Simulation summary

| formula | case | functional | remark | result |
|---|---|---|---|---|
| gaseous SnMe(vinyl) | name: methyl(vinyl)tin | r2SCAN-D4//ωB97X-D3(BJ) | not checked against measurements | vertical ionization energy 7.89 eV; adiabatic ionization energy 7.57 eV; vertical electron affinity 0.91 eV; adiabatic electron affinity 1.06 eV; anion vertical detachment energy 1.08 eV |
| gaseous IrBr4 | name: iridium tetrabromide | B2GP-PLYP-D3(BJ)//ωB97X-D3(BJ) | not checked against measurements; a ground state's spin is unsure | vertical ionization energy 8.70 eV; adiabatic ionization energy 8.47 eV; vertical electron affinity 3.12 eV; adiabatic electron affinity 4.12 eV |